DFT results

Calculations on the Cr_Zn defect in zinc monoxide (ZnO) (charge +1, spin 3/2, about Cs symmetry, nucleus: O with 1 Cr at 1.88 Å and 3 Zn at 2.03 to 2.05 Å, 1.88 Å from the atom with the most spin) with PBEsol on HSE06 geometries yield an isotropic ¹⁷O hyperfine coupling a of 0.24 MHz, an axial ¹⁷O hyperfine coupling b (A∥ = a + 2b) of 2.98 MHz, a quadrupole coupling eQVzz/h of ¹⁷O of -1.59 MHz and a net spin on the atom (in its Voronoi cell) of 0.031 electrons.
Calculations on the band of the bend of OH bonded to Hf and Si (one mode per cell) at the reacting site before the step O-HfCl3* + MeOH → O-HfCl2(OMe)* + HCl (earlier: HfCl4 binds at O-H and loses Cl as HCl) on α-cristobalite SiO2(101) with 4.9 single silanols per nm² (1.6 nm² cell) with rev-vdW-DF2 (remark: not checked against measurements) yield an infrared intensity (per cell, field normal to the surface) of 83 km/mol.
With r2SCAN meta-GGA, we obtain for an O atom (bonded to 1 Ga and 2 Zn; 3.15 Å from the defect) at an O vacancy with one H 4.2 Å away (charge -1; as H on metal; the missing O was bonded to 1 In and 3 Zn; the metals nearest to the vacant site are Ga at 1.5 Å, In at 1.8 Å, Zn at 2.5 Å, Zn at 2.6 Å and Zn at 3.3 Å) in amorphous In-Ga-Zn oxide (In:Ga:Zn = 1:1:4) (remark: not checked against measurements; a learned potential made the glass; metals trap two of the electrons, and in HSE06 such forms are almost never as stable as charge +1; without the cell's charged background, about 0.2 eV higher per unit of positive charge; with the core hole its sign may differ) an initial-state O 1s binding-energy shift (relative to its element's mean in the defect-free film) of -0.27 eV and an initial-state O 1s binding-energy shift (relative to the same atom without the defect) of 0.20 eV.
Calculations on cleavage of SiH2(SiH3)-H at the Si-H bond by F⁻ in the presence of NH4⁺ in aqueous solution, as a model of silicon (associative reaction path, 1 M etchant as a preformed complex, 3 added explicit waters) with PBE0-D3(BJ)/SMD//B3LYP-D4 (remark: this method missed its lab check; the change with temperature is unreliable) yield a log10 of the Eyring rate per bond in s⁻¹ (80 °C, 1 mol/L of preassociated etchant) of -1.0.